[HSE06] GaP (Pnnm): calculated direct band gap = 2.15 eV [experimental value: GaP (zincblende, F-43m): smallest direct gap = 2.89 eV (0 K)]
[r²SCAN] Li2Cu5S5 (R3m): formation energy per atom = -0.57 eV per atom
[r²SCAN] YTa2O6 (Pmc21), wavelength: 633, thickness: 10: lowest plasma energy ħω_p over all polarisations = 0.24 eV, ratio of the two largest principal plasma energies (smaller/larger) = 0.81, spectral width of the transparent region above the lowest plasmon frequency = 3.01 eV, power reflection coefficient at 633 nm = 6 %, plasmonic quality factor −ε1/ε2 at 633 nm = 0.00, L* = 25
[Meep, on r2SCAN] W4Re3CN2 (P-6m2): wire-grid polarizer extinction ratio at 365 nm = 62.6 dB